| Formula | Space group | System | Theory | Remark | Result |
|---|---|---|---|---|---|
| diamond cubic Si | Fd-3m, no. 227 | substitutional C, neutral charge state, defect density 1×10²⁰ cm⁻³ | PBEsol (partly with r2SCAN force constants) + T-matrix and Boltzmann transport | the same calculation in r2SCAN missed its lab check | lattice thermal conductivity at 300 K (with only the defect's mass change) 120 W/(m K); lattice thermal conductivity at 300 K (with only the defect's force-constant change) 104 W/(m K) |
| BN | F-43m, no. 216 | As-for-B substitution, defect charge +2, carrier-phonon scattering not included | r2SCAN + T-matrix and Boltzmann transport | this method missed its lab check on dopants that give free carriers; the defect's scattering is probably a little low | lattice thermal conductivity at 300 K (1e17 defects/cm³) 810 W/(m K); lattice thermal conductivity at 300 K (1e18 defects/cm³) 780 W/(m K); lattice thermal conductivity at 300 K (1e19 defects/cm³) 638 W/(m K); lattice thermal conductivity at 300 K (1e20 defects/cm³) 339 W/(m K); lattice thermal conductivity at 300 K (1e21 defects/cm³) 107 W/(m K) |
| wurtzite AlN | P6₃mc, no. 186 | O-for-N substitution, defects of charge +1 at 1 × 10²⁰ cm⁻³, no scattering by free electrons or holes | HSE06 (partly with r2SCAN force constants) + T-matrix and Boltzmann transport | the same calculation in r2SCAN missed its lab check on dopants that give free carriers; the defect's scattering is probably a little low | lattice thermal conductivity at 300 K (perpendicular to c) 304 W/(m K); lattice thermal conductivity at 300 K (along c) 274 W/(m K) |
| 3C-SiC | F-43m | Cd on C's site, charge +1, 3 unpaired electrons, no free-carrier scattering, 1e20 defects/cm³ | r2SCAN + T-matrix and Boltzmann transport | this method missed its lab check on dopants that give free carriers; the defect's scattering is probably a little low; leaves out scattering by the defect's spin or reorientation; may not be converged in the phonon mesh | lattice thermal conductivity at 300 K (with only the defect's force-constant change) 247 W/(m K) |
| zinc-blende GaAs | - | Ag-for-Ga substitution, defects of charge -2 at 1 × 10²⁰ cm⁻³, no scattering by free electrons or holes | r2SCAN + T-matrix and Boltzmann transport | this method missed its lab check on dopants that give free carriers; the defect's scattering is probably a little low | lattice thermal conductivity at 300 K (with only the defect's force-constant change) 26.4 W/(m K) |
| zinc-blende GaP | F-43m | Si on P's site, charge -1, no free-carrier scattering, 1e20 defects/cm³ | r2SCAN + T-matrix and Boltzmann transport | this method missed its lab check on dopants that give free carriers; the defect's scattering is probably a little low | lattice thermal conductivity at 300 K (free paths limited by boundaries to 20 nm) 7.59 W/(m K); lattice thermal conductivity at 300 K (free paths limited by boundaries to 100 nm) 20.0 W/(m K); lattice thermal conductivity at 300 K (free paths limited by boundaries to 1000 nm) 50.7 W/(m K) |
| monoclinic ZrO₂ | - | H at an interstitial site, defects of charge +1 at 1 x 10^20 /cm^3, no scattering by free electrons or holes, axis convention c > b > a | PBEsol (partly with r2SCAN force constants) + T-matrix and Boltzmann transport | the same calculation in r2SCAN missed its lab check on dopants that give free carriers; the defect's scattering is probably a little low; the host's anharmonic force constants fit less well than usual | lattice thermal conductivity at 300 K (along a) 10.0 W/(m K); lattice thermal conductivity at 300 K (along b) 12.0 W/(m K); lattice thermal conductivity at 300 K (perpendicular to a and b) 8.95 W/(m K) |
| AlSb | F-43m, no. 216 | P-for-Sb substitution, neutral charge state, defect density 1×10²⁰ cm⁻³ | r2SCAN + T-matrix and Boltzmann transport | this method missed its lab check | lattice thermal conductivity at 300 K (with only the defect's mass change) 33.9 W/(m K); lattice thermal conductivity at 300 K (with only the defect's force-constant change) 44.9 W/(m K) |
| zinc-blende BAs | - | Sn-for-As substitution, defects of charge -1 at 1 × 10²⁰ cm⁻³, no scattering by free electrons or holes | r2SCAN + T-matrix and Boltzmann transport | this method missed its lab check on dopants that give free carriers | lattice thermal conductivity at 300 K (free paths limited by boundaries to 20 nm) 19.9 W/(m K); lattice thermal conductivity at 300 K (free paths limited by boundaries to 100 nm) 56.8 W/(m K); lattice thermal conductivity at 300 K (free paths limited by boundaries to 1000 nm) 119 W/(m K) |
| β-Si₃N₄ | P6₃/m, no. 176 | C-for-Si substitution, direction-averaged, at a neutral defect density of 1e20 cm^-3 | r2SCAN + T-matrix and Boltzmann transport | this method missed its lab check; this method makes the pure crystal's conductivity far too high | lattice thermal conductivity at 300 K (free paths limited by boundaries to 20 nm) 21.5 W/(m K); lattice thermal conductivity at 300 K (free paths limited by boundaries to 100 nm) 51.2 W/(m K); lattice thermal conductivity at 300 K (free paths limited by boundaries to 1000 nm) 107 W/(m K) |
| β-Ga₂O₃ | C2/m, no. 12 | C-for-O substitution, 3-fold O site (2 tetrahedral Ga neighbors), q = 0, off-site C configuration, n_def = 1e20 cm⁻³, isotropic average | HSE06 (partly with r2SCAN force constants) + T-matrix and Boltzmann transport | the same calculation in r2SCAN missed its lab check | lattice thermal conductivity at 300 K (with only the defect's mass change) 16.2 W/(m K); lattice thermal conductivity at 300 K (with only the defect's force-constant change) 14.6 W/(m K) |
| sapphire (Al₂O₃) | - | Ce-for-Al substitution, q = +1, without phonon-carrier scattering, orientational average | HSE06 (partly with r2SCAN force constants) + T-matrix and Boltzmann transport | the same calculation in r2SCAN missed its lab check on dopants that give free carriers; the defect's scattering is probably a little low; may not be converged in the phonon mesh | lattice thermal conductivity at 300 K (1e17 defects/cm³) 37.3 W/(m K); lattice thermal conductivity at 300 K (1e18 defects/cm³) 36.9 W/(m K); lattice thermal conductivity at 300 K (1e19 defects/cm³) 34.4 W/(m K); lattice thermal conductivity at 300 K (1e20 defects/cm³) 24.5 W/(m K); lattice thermal conductivity at 300 K (1e21 defects/cm³) 10.1 W/(m K) |
| cubic In₂O₃ | - | Nb-for-In substitution, In position of site symmetry C2, defect charge +2, defect density 1E20/cm³, electron-phonon scattering not included | r2SCAN + T-matrix and Boltzmann transport | this method missed its lab check on dopants that give free carriers; the defect's scattering is probably a little low | lattice thermal conductivity at 300 K (with only the defect's force-constant change) 12.3 W/(m K) |
| zinc-blende AlP | - | As-for-Al substitution, defects of charge +2 at 1 × 10²⁰ cm⁻³, no scattering by free electrons or holes | HSE06 (partly with r2SCAN force constants) + T-matrix and Boltzmann transport | the same calculation in r2SCAN missed its lab check on dopants that give free carriers; the defect's scattering is probably a little low | lattice thermal conductivity at 300 K (free paths limited by boundaries to 20 nm) 11.3 W/(m K); lattice thermal conductivity at 300 K (free paths limited by boundaries to 100 nm) 23.7 W/(m K); lattice thermal conductivity at 300 K (free paths limited by boundaries to 1000 nm) 41.4 W/(m K) |
| GaInZnO₄ | R3m, no. 160 | Pt-for-In substitution, ordered structure, +1 charge state, defect concentration 1×10²⁰ cm⁻³, electron-phonon scattering neglected | r2SCAN + T-matrix and Boltzmann transport | this method missed its lab check on dopants that give free carriers; the defect's scattering is probably a little low; the real, disordered material conducts heat much less well | lattice thermal conductivity at 300 K (perpendicular to c) 24.7 W/(m K); lattice thermal conductivity at 300 K (along c) 18.5 W/(m K) |
| zinc-blende GeSi | F-43m | V on Ge's site, ordered model, charge -1, 2 unpaired electrons, no free-carrier scattering, 1e20 defects/cm³ | PBEsol (partly with r2SCAN force constants) + T-matrix and Boltzmann transport | the same calculation in r2SCAN missed its lab check on dopants that give free carriers; leaves out scattering by the defect's spin or reorientation; from a small supercell, whose images affect the defect strongly; the real, disordered material conducts heat much less well | lattice thermal conductivity at 300 K (with only the defect's mass change) 97.7 W/(m K); lattice thermal conductivity at 300 K (with only the defect's force-constant change) 45.2 W/(m K) |
| wurtzite BeO | P6₃mc, no. 186 | B-for-Be substitution, q = -1, B relaxed off-site, no electron–phonon scattering, defect density 1e20 cm⁻³, isotropic average | PBEsol (partly with r2SCAN force constants) + T-matrix and Boltzmann transport | the same calculation in r2SCAN missed its lab check on dopants that give free carriers; the defect's scattering is probably a little low | lattice thermal conductivity at 300 K (free paths limited by boundaries to 20 nm) 39.6 W/(m K); lattice thermal conductivity at 300 K (free paths limited by boundaries to 100 nm) 75.7 W/(m K); lattice thermal conductivity at 300 K (free paths limited by boundaries to 1000 nm) 112 W/(m K) |
| zinc-blende InP | - | Bi-for-P substitution, neutral charge state, defect density 1×10²⁰ cm⁻³ | r2SCAN + T-matrix and Boltzmann transport | this method missed its lab check | lattice thermal conductivity at 300 K (with only the defect's mass change) 23.3 W/(m K); lattice thermal conductivity at 300 K (with only the defect's force-constant change) 35.7 W/(m K) |
| cubic diamond (C) | - | substitutional H, q = -1, spin moment 2 μB, H relaxed off-site, without phonon-carrier scattering | HSE06 (partly with r2SCAN force constants) + T-matrix and Boltzmann transport | the same calculation in r2SCAN missed its lab check on dopants that give free carriers; leaves out scattering by the defect's spin or reorientation; from a small supercell, whose images affect the defect strongly | lattice thermal conductivity at 300 K (1e17 defects/cm³) 2600 W/(m K); lattice thermal conductivity at 300 K (1e18 defects/cm³) 2510 W/(m K); lattice thermal conductivity at 300 K (1e19 defects/cm³) 1920 W/(m K); lattice thermal conductivity at 300 K (1e20 defects/cm³) 896 W/(m K); lattice thermal conductivity at 300 K (1e21 defects/cm³) 330 W/(m K) |
| wurtzite ZnO | P63mc | F on O's site, charge +1, no free-carrier scattering, 1e20 defects/cm³ | PBEsol (partly with r2SCAN force constants) + T-matrix and Boltzmann transport | the same calculation in r2SCAN missed its lab check on dopants that give free carriers; the defect's scattering is probably a little low | lattice thermal conductivity at 300 K (perpendicular to c) 38.0 W/(m K); lattice thermal conductivity at 300 K (along c) 40.5 W/(m K) |
| MgO | Fm-3m | P on O's site, charge -1, no free-carrier scattering, 1e20 defects/cm³ | r2SCAN + T-matrix and Boltzmann transport | this method missed its lab check on dopants that give free carriers; the defect's scattering is probably a little low | lattice thermal conductivity at 300 K (free paths limited by boundaries to 20 nm) 14.9 W/(m K); lattice thermal conductivity at 300 K (free paths limited by boundaries to 100 nm) 22.5 W/(m K); lattice thermal conductivity at 300 K (free paths limited by boundaries to 1000 nm) 30.4 W/(m K) |
| zinc-blende AlAs | - | Ti-for-Al substitution, defect charge +1, carrier-phonon scattering not included | r2SCAN + T-matrix and Boltzmann transport | this method missed its lab check on dopants that give free carriers; the defect's scattering is probably a little low | lattice thermal conductivity at 300 K (1e17 defects/cm³) 100 W/(m K); lattice thermal conductivity at 300 K (1e18 defects/cm³) 98.5 W/(m K); lattice thermal conductivity at 300 K (1e19 defects/cm³) 84.4 W/(m K); lattice thermal conductivity at 300 K (1e20 defects/cm³) 44.9 W/(m K); lattice thermal conductivity at 300 K (1e21 defects/cm³) 16.4 W/(m K) |
| c-BP | - | Cr-for-B substitution, neutral charge state, spin magnetic moment 3 μ_B | HSE06 (partly with r2SCAN force constants) + T-matrix and Boltzmann transport | the same calculation in r2SCAN missed its lab check; leaves out scattering by the defect's spin or reorientation; rough, as its electronic state depends on the k-points; rough, as an atom is too loosely held to be harmonic | lattice thermal conductivity at 300 K (1e17 defects/cm³) 525 W/(m K); lattice thermal conductivity at 300 K (1e18 defects/cm³) 465 W/(m K); lattice thermal conductivity at 300 K (1e19 defects/cm³) 285 W/(m K); lattice thermal conductivity at 300 K (1e20 defects/cm³) 86.1 W/(m K) |
| cubic InAs | F-43m, no. 216 | Ga-for-In substitution, neutral charge state, defect density 1×10²⁰ cm⁻³ | r2SCAN + T-matrix and Boltzmann transport | this method missed its lab check; the host's gap nearly or wholly closes in this functional | lattice thermal conductivity at 300 K (free paths limited by boundaries to 20 nm) 3.04 W/(m K); lattice thermal conductivity at 300 K (free paths limited by boundaries to 100 nm) 6.54 W/(m K); lattice thermal conductivity at 300 K (free paths limited by boundaries to 1000 nm) 13.2 W/(m K) |